Formula & Space group & System & Theory & Atomic volume [Å³/atom] \\
\hline
Hg4SSe3 & Amm2 & - & r2SCAN meta-GGA & 28.8 \\
Hf$_2$Zr$_2$C$_3$O & R$\bar{3}$m & - & r2SCAN meta-GGA & 12.6 \\
IBr$_3$ & P$\bar{1}$ & under 4 GPa & MACE-MPA-0+D3(BJ) (machine-learned potential) & 29.3 \\
Ir$_3$Pd$_5$ & P4/mmm & - & PET-MAD-S 1.6 (machine-learned potential) & 14.5 \\
FeAg3F7 & Cmmm & - & SCAN+rVV10 & 13.7 \\
MnCoGe & P6$_3$/mmc & - & DFT (PBEsol) & 11.7 \\
Fe$_2$NiSn$_3$ & Cmmm & - & DFT (PBEsol) & 16.9 \\
TaNbPd4 & Cmmm & +1% biaxial strain in the (001) plane & MACE-MPA-0 (machine-learned potential) & 16.5 \\